DFT results

formula & space group & case & theory & remark & result \\
\hline
MgZr & Pm-3m & - & PBEsol & - & theoretical density 4.522 g/cc; average nearest-neighbor distance ⟨d$_{NN}$⟩ 3.020 Å; lattice parameter a 3.488 Å; average nearest-neighbor distance at the 14-coordinate Zr site 3.221 Å \\
CdSnS2 & P4/nmm & at 2 GPa & LDA & - & cell volume per atom 21 Å³/atom \\
Al$_{3}$AsNP & Imm2 & - & PET-MAD-S 1.6 (machine-learned potential) & - & lowest zone-center optical phonon frequency (negative if imaginary) 116.4 cm^-1 \\
Bi$_{2}$Cl$_{2}$OS & P-4m2 & - & LDA & - & orientationally averaged effective hole mass (harmonic average) 0.720 m_e \\
Mn$_{3}$Na$_{2}$O$_{8}$V & R-3m & - & LDA & - & total magnetic moment per atom 0.7 Bohr magnetons per atom \\
nickel phosphorus trisulfide & C2/m & - & MACE-MPA-0+D3(BJ) (machine-learned potential) & - & cell volume per atom 18 Å³/atom \\
N$_{2}$OZr$_{2}$ & I4/mmm & - & PBE & - & calculated E$_{g}$ (direct) 1.948 eV \\
B2 IrAl & Pm-3m & - & SevenNet-0 (machine-learned potential) & - & VRH shear modulus G 30.02 GPa; E$_{Hill}$ 86.41 GPa; c$_{11}$ 258.1 GPa; c$_{12}$ 226.1 GPa; c$_{44}$ 45.75 GPa; polycrystalline Poisson's ratio ν (Hill average) 0.439 \\
Co$_{2}$HfSi$_{2}$ & I4/mmm & pressurized to 16 GPa & LDA (VWN) & - & DOS within ~0.2 eV of E$_{F}$ 0.461 states/eV per atom \\
CdZnSnO4 & Pmma & +1.6% biaxial strain in the (001) plane, other dimensions held & PBE & - & calculated band-gap energy 0.3 eV \\
Ba$_{2}$LaO$_{6}$Ta & Amm2 & - & PBE & doubtful & orientationally averaged effective hole mass (harmonic average) 0.819 m_e \\
In2AlP3 & I-4m2 & - & GW (G₀W₀@PBE) & - & calculated E$_{g}$ (direct) 1.785 eV \\